Simulation summary

* amorphous-phase InGaZnO₄, 96 O atoms, pristine, quenched model 6: r2SCAN meta-GGA (remark: such values missed their lab check; a learned potential made the glass) average magnitude of the ¹⁷O quadrupole coupling constant C_Q over all O atoms 3.27 MHz, mean absolute value of C_Q (e²qQ/h) for ¹⁷O at the 34 sites bound to 3 metal centres 4.63 MHz, mean absolute value of C_Q (e²qQ/h) for ¹⁷O at the 59 sites bound to 4 metal centres 2.57 MHz, mean absolute value of C_Q (e²qQ/h) for ¹⁷O at the 3 sites bound to 5 metal centres 1.75 MHz